Computed values

Formula & Space group & System & Functional & Remark & Largest spin moment on one atom [μB] \\
\hline
Sr₃SiO₅ (strontium oxyorthosilicate) & P4/ncc & substitutional iridium impurity at the strontium site (IrSr) (6-fold site), site fraction 1/12 & DFT-PBEsol & doubtful: differences from other cells or methods may come from unequal k-meshes, smearings or other settings & 0.571 \\
NaMgCuF6 & P312 & - & PBEsol+U+D3(BJ) & - & 1.109 \\